Mo-W-Y metallic glass (34 at.% W and 17 at.% Y, balance Mo) by r²SCAN (remark: a learned potential made the glass) => density 11.17 g/cm³, mean coordination 12.6, mean bond length 2.993 Å, formation energy 0.389 eV/atom
amorphous Si65Sr21Al14 oxynitride with 40% N by r²SCAN (remark: a learned potential made the glass) => static dielectric constant 7.94
amorphous aluminum barium magnesium silicon oxynitride (Al0.46Ba0.2Mg0.19Si0.15O1.073N0.204) by r2SCAN+rVV10 (remark: a learned potential made the glass) => density 3.688 g/cm³, Young's modulus 102 GPa, mean coordination of the cations 4.88, mean bond length 2.150 Å, formation energy -2.83 eV/atom
a-Te0.469Se0.231Ge0.18As0.12 by HSE (remark: a learned potential made the glass) => calculated gap without tail states 1.61 eV